DFT results

molybdenum sulfide selenide in P6<sub>3</sub>mc, temperature: 300, bands: hse06, carriers: holes, doping: 19 | strained cells' stresses (r²SCAN+rVV10) | longitudinal modulus M passed to AMSET 93 GPa
LaSbTe in P4/nmm | r²SCAN+rVV10 | formation energy -1.5 eV per atom
PRhS in P2<sub>1</sub>3 | HSE | net spin moment 0.0 Bohr magnetons per atom
TiB2O5 in C2 | r²SCAN+rVV10 | calculated direct gap E<sub>g</sub>^dir 2.82 eV
BNaO<sub>7</sub>P<sub>2</sub> in P2/c | r²SCAN+rVV10 | net spin moment 0.0 Bohr magnetons per atom
MgO<sub>6</sub>Si<sub>2</sub>Zn in Pbcn | r²SCAN | average volume per atom 11 A^3/atom
Ag<sub>2</sub>Ba<sub>3</sub>Ge<sub>2</sub>Te in R-3m | r²SCAN | formation energy -0.8 eV per atom
Sr(NH2)2 in I41/amd | the static χ⁽²⁾, static, by perturbation theory | largest zero-frequency second-harmonic coefficient d for co-polarized fields 0.00 pm/V | powder average of the second-order non-linear coefficient d at zero frequency 0.00 pm/V